Computed values

GaCl$_{2}$Br in #12; r2SCAN+D3(BJ) (remark: doubtful); lattice constant b 6.972 Å
Y2O2Te in I4/mmm, at 5 GPa; PBEsol (remark: doubtful); lattice thermal conductivity along the c axis at 300 K 5.294 W/(m K)
CoAg2Cu in P4/mmm; WC (remark: doubtful: it includes the strain energy of another functional's geometry); formation energy 0.33 eV/atom
CrIr$_{3}$ in #221; r2SCAN (remark: without LO-TO splitting); highest zone-center phonon frequency 199 cm-1
Sr$_{2}$STe in #166; PBEsol (remark: without LO-TO splitting); highest zone-center phonon frequency 189 cm-1
CdPbSSe in P-6m2; PBEsol; volume 24.1 Å³/atom
LaScIn$_{2}$O$_{6}$ in #148; HSE06; calculated smallest direct gap 4.545 eV; shear modulus (Hill average) 59.47 GPa; Young's modulus (Hill average) 154.8 GPa; elastic constant C11 245.6 GPa; elastic constant C12 100.7 GPa; elastic constant C13 72.99 GPa
LaNi2Si2 in I4/mmm; r2SCAN (remark: doubtful); lowest optical phonon at the zone centre (negative if imaginary) 91.30 cm⁻¹
Ba3Al2MoO9 in P-3m1, at 6 GPa; B3LYP+SOC (remark: without LO-TO splitting); highest zone-center phonon frequency 767 cm-1
Cs$_{3}$SO$_{4}$F in #215; SevenNet-0 (machine-learned potential); formation energy -2.05 eV/atom
Ga$_{2}$AlB$_{2}$Sb$_{5}$ in #160; MACE-MPA-0 (machine-learned potential) (remark: without LO-TO splitting); highest zone-center phonon frequency 505 cm-1
Pd$_{10}$MgZn in #12; HSE06; volume 14.9 Å³/atom
Sr$_{2}$AgO$_{2}$Br in #166; r2SCAN; lattice constant a 4.012 Å; lattice constant c 29.92 Å; density 4.717 g/cm³; mean distance to the nearest neighbour 2.363 Å
MnRu$_{2}$Sb in #166; CHGNet 0.3.0 (machine-learned potential); volume 15.1 Å³/atom
Sr2YInAg2Se6 in Cm; SevenNet-l3i5 (machine-learned potential); formation energy -1.20 eV/atom
LaCuGa2Al in I-4m2; HSE06; formation energy -0.60 eV/atom